Simulation summary

r2SCAN+rVV10 predicts that a shorted capacitor of polar (Pca21) HfO2 (001) between Si-ended WSi2(001) electrodes (8 cation planes thick, tetragonal WSi2 strained to fit the film, abrupt single-domain model, polarization counted from cubic fluorite, polarized from bottom to top, with one O moved from the film's outermost layer into the electrode at the top interface, one per 52 Å², neutral cell) (remark: not checked against measurements) has a distance from the emptied site to the nearest Si (after relaxation) of 2.73 Å, a distance from the emptied site to the nearest O (after relaxation) of 1.88 Å, a distance from the emptied site to the nearest Hf (after relaxation) of 1.83 Å, a distance from the moved O to the nearest W (after relaxation) of 2.14 Å and a distance from the moved O to the nearest Si (after relaxation) of 1.79 Å.